{"formula": "the reaction Hf(CpH)* → Hf* + CpH* on Hf/N-terminated HfN(100)", "xc": "rev-vdW-DF2", "remark": "DFT didn't follow the whole path", "length of the breaking Hf-C bond in the transition state [Å]": 4.43, "ν_imag of the transition state (magnitude, slab frozen) [cm^-1]": 13, "net adsorbate charge at the transition state from Bader analysis [e]": -0.53, "ZPE correction to the forward barrier [eV]": -0.03}